{"compound": "bare RuAl (110) substrate", "system": "W atom (in C4O4W; bonded to 4 C, and to 2 Ru and Al of the surface) of reacted W(CO)6 (split into C4O4W (on Al and Ru) and 2 × CO (on Ru)), adsorbed at an areal density of 1.00/nm²", "method": "PBEsol ΔSCF on r²SCAN+rVV10 geometries", "remark": "its lab check passed, but had no case like this; its calibration, in a metal, may not carry over; other products may be lower; less sure for a transition metal in a compound", "BE(W 4f7/2) relative to the Fermi edge with single-line experimental calibration [eV]": 30.87}
{"compound": "polar orthorhombic (Pca21) ZrO2 with Ti on 6.25% of the cation sites", "system": "(111) film at -3% biaxial strain, one quasi-random Zr30Ti2O64 cell, uniform polarization reversal through the tetragonal structure", "method": "HSE06 on r²SCAN+rVV10 geometries", "remark": "not checked against measurements", "polarization switching barrier [meV per formula unit]": 13.6}
{"compound": "bare Ru(0001)", "system": "surface Ru atom (bonded to 9 Ru, and to I of the adsorbate; level with the adsorbate-free surface's top heavy atom; one of 8 alike) beside intact adsorbed HfI4, coverage 0.99 per nm²", "method": "r²SCAN ΔSCF on r²SCAN+rVV10 geometries", "remark": "its lab check passed, but had no case like this; partly dissociated, with a bond stretched by over 18%", "BE(Ru 3d5/2) relative to the Fermi edge with single-line experimental calibration [eV]": 279.65, "Ru 3d5/2 relative binding energy (substrate line set to zero) [eV]": -0.35, "initial-state contribution to the Ru 3d5/2 core-level shift relative to the substrate peak [eV]": -0.31, "final-state (screening) contribution to the Ru 3d5/2 binding energy shift from the substrate line [eV]": -0.04}
{"compound": "pair of neutral He and Se atoms in vacuum", "system": "lowest potential curve found, separated-atom asymptote set to zero", "method": "scalar-relativistic Hartree-Fock", "remark": "not checked against measurements", "interaction potential at an internuclear distance of 0.3 Å [eV]": 569.6, "interaction potential at an internuclear distance of 0.35 Å [eV]": 398.7, "interaction potential at an internuclear distance of 0.4 Å [eV]": 291.6, "interaction potential at an internuclear distance of 0.45 Å [eV]": 219.4, "interaction potential at an internuclear distance of 0.5 Å [eV]": 167.2, "interaction potential at an internuclear distance of 0.6 Å [eV]": 98.04}
{"compound": "SiMe3(OEt) adsorbed on amorphous Si2N2O with 1.7 NH2, 3.4 OH and 3.4 NH per nm²", "system": "coverage 0.85 per nm², intact", "method": "RPBE-D3//r²SCAN+rVV10", "remark": "not checked against measurements; one small patch, and a learned potential made the glass; the surface is metastable, as it has a lower form", "adsorption energy, negative when adsorption is favourable [eV]": -0.81}
{"compound": "Al(CH3)Br* on Mo(110)", "method": "rev-vdW-DF2", "remark": "a bond is so stretched that an adsorbate may be little more than its pieces; some starts fell apart, so it may be short-lived", "adsorbate net charge from Bader charge analysis [e]": -0.06, "ΔWF on adsorption, 1.12 nm² per adsorbate [eV]": -0.27, "highest harmonic vibrational frequency of the adsorbate [cm⁻¹]": 3020}
{"compound": "As in place of one Si atom 2.1 Å below the Sc-terminated ScSi(010) surface", "system": "axes c < a < b", "method": "BEEF-vdW on rescaled rev-vdW-DF2 geometries", "remark": "the same calculation in rev-vdW-DF2 missed its lab check on pure metals", "substitutional impurity formation energy (μ_As set by gaseous AsH3 minus 3/2 H2, μ_Si by bulk solid Si) [eV]": -0.90, "E_segr from a like site at 5.4 Å depth to this site (negative if exothermic) [eV]": 0.00}
{"compound": "gaseous ZrClI", "system": "name: chloroiodozirconium", "method": "PBE0-D3(BJ)//ωB97X-D3(BJ)", "remark": "not checked against measurements; probably a little low, as the bonds to iodine come out too short", "vertical electron affinity EA_v [eV]": 1.29}
{"compound": "Ag/1T-ZrS2 monolayer with one upper-face S monovacancy (one Ag atom, no substrate)", "method": "HSE06+rVV10 on r²SCAN+rVV10 geometries", "remark": "the same calculation in r2SCAN+rVV10 missed its lab check", "−ΔE_ads at the most stable site, relative to the free atom [eV]": 2.80, "saddle-point energy for passing through, measured from the free-atom limit [eV]": 0.14, "ΔE at the most stable site, relative to an adatom on the defect-free sheet [eV]": -1.24, "transition-state energy for passing through the sheet, relative to an adatom on the pristine sheet [eV]": 1.70}
{"compound": "an isolated pair of neutral Cr and Mn atoms", "system": "lowest electronic state found, head-on collision, by centre-of-mass energy", "method": "scalar-relativistic CCSD(T)", "remark": "not checked against measurements; less sure, as one determinant describes the pair poorly", "turning-point distance for a collision energy of 3 eV [Å]": 1.486, "turning-point distance for a collision energy of 10 eV [Å]": 1.268}
{"compound": "SiH2(NEt2)2 adsorbed on a free monolayer of MoS2", "system": "coverage 0.72 per nm², intact", "method": "r²SCAN+rVV10", "substrate deformation energy E_def,sub [eV]": 0.00, "E_def(adsorbate) [eV]": 0.07, "interaction energy of the strained adsorbate and surface in the distortion/interaction analysis [eV]": -0.74, "ΔEc,nl on adsorption (nonlocal dispersion term) [eV]": -0.59}
{"compound": "hafnium zirconate", "space_group": "Pc, no. 7", "system": "H-F pair (H_i–F_O), polar orthorhombic phase, Hf and Zr in alternate (001) planes, charge 0, on the O site with 2 Zr at 2.04 to 2.16 Å and 1 Hf at 2.13 Å, atom: O with 2 Zr at 2.14 to 2.15 Å and 2 Hf at 2.16 to 2.27 Å, 4.3 Å from the defect", "method": "PBEsol ΔSCF on r²SCAN geometries", "remark": "such values missed their lab check", "O 1s core-level shift relative to the same site in the perfect crystal [eV]": 0.22, "O 1s core-level shift with respect to the site-averaged pristine bulk value [eV]": 0.45}
{"compound": "gaseous Si(NC4H8)", "system": "name: (pyrrolidino)silicon", "method": "r²SCAN-D4//ωB97X-D3(BJ)", "remark": "not checked against measurements", "ionization energy without geometry relaxation [eV]": 6.50, "first adiabatic ionization energy [eV]": 6.41}
{"compound": "second transition state in the aqueous cleavage of the Si-O bond of Si(OSiH3)2(OH)-OSiH3 (a cluster model of SiO2) by water (helped by F⁻)", "system": "3 further explicit waters, etchant at 1 mol/L, associative path; at this point: 2 H transfers", "method": "B3LYP-D4/C-PCM", "r(Si–O_leaving) [Å]": 1.679, "unsigned wavenumber of the imaginary mode [cm⁻¹]": 544}
{"compound": "CH3CHNHCH3 adsorbed on Rh(111)", "method": "r²SCAN+rVV10//rev-vdW-DF2", "remark": "the same calculation in rev-vdW-DF2 missed its lab check; the slab's lower magnetic state isn't used", "formation energy referenced to gas-phase CH4, NH3 and H2 [eV]": 1.42}
{"compound": "F on O's site in amorphous InGaZnO4", "system": "at an O site originally bonded to Ga at 1.93 Å, Zn at 1.95 Å, Ga at 1.97 Å", "method": "HSE06", "remark": "a learned potential made the glass; not checked against measurements; one site in one model", "energy change on filling the oxygen vacancy from ½F2 (charge 0 before and +1 after, Fermi level at the conduction band edge, negative if favourable) [eV]": -5.10, "energy change on filling the oxygen vacancy from ½F2 (charge +2 before and +1 after, Fermi level at the conduction band edge, negative if favourable) [eV]": -3.96}